* Sb₂Se₂Te [R3m], +1% [0001] uniaxial strain, lateral dimensions fixed: HSE06+D3(BJ) computed minimum direct band gap 0.486 eV
* C15 NbCo₂, (001) in-plane biaxial strain of +2%: OFR2 computed Eg 0.00 eV [lab value: unstrained NbCo2 (MgCu2 type, Fd-3m): band gap 0 eV (a metal, no gap)]
* SrCaIr4Ge4 [Cmmm]: HISS lowest zone-centre optic mode frequency (negative when imaginary) 85.40 1/cm
* V8Cr3W [C2/m]: GGA-PBEsol calculated density 8.151 g/cm^3, mean nearest-neighbour distance 2.492 angstrom, unit-cell edge length a 8.467 angstrom, lattice parameter b 5.861 angstrom, lattice parameter c 6.486 angstrom, ∠(a, c) of the conventional cell 108.9 degrees
* In₄NPAs₂ [P3m1]: MN15-L N(E) within ~0.2 eV of EF 0.085 states/eV per atom
* BeGeSb₂ [I4̄2d]: TPSS volume per atom 25.8 Å^3/atom
* chromium diarsenide [Pnnm]: LDA (remark: not the ground state) total magnetic moment per atom 0.67 μB/atom
* Hf₄N₂AsTe [P6̄m2]: SevenNet-l3i5 (machine-learned potential) G_Hill 52.94 GPa, E_Hill 142.7 GPa, elastic constant C11 225.4 GPa, elastic constant C12 107.6 GPa, elastic constant C13 128.0 GPa, elastic constant C33 230.9 GPa
* magnesium nitride [P6₃/mmc], -2.25% biaxial (0001) strain at constant perpendicular cell length: SevenNet-0 (machine-learned potential) (remark: without LO-TO splitting) highest-frequency Γ mode without LO–TO splitting 682 1/cm
* V₆AlSb [Pm3̄]: OFR2 (remark: doubtful: it includes the strain energy of another functional's geometry) formation energy -0.19 eV per atom
* AuCu₅Sn₂ [I4/mmm]: MACE-MPA-0 (machine-learned potential) bulk elastic modulus 110 GPa
* Mg₂ZnAsClI₂ [Pm]: LDA electron effective mass m* 0.21 m_0
* Sc₃C [P6₃/mcm]: SevenNet-0 (machine-learned potential) bulk elastic modulus 80 GPa
* AgZnVS₄ [I4̄]: PBEsol+U volume per atom 21.9 Å^3/atom
* Cs3KRb2Au3F3 [Cm]: CAM-B3LYP computed minimum direct band gap 3.992 eV
* TiSnO [P3m1]: r²SCAN+rVV10 N(E) within ~0.2 eV of EF 0.431 states/eV per atom, Fermi velocity averaged over the Fermi surface 4.487 10⁵ m/s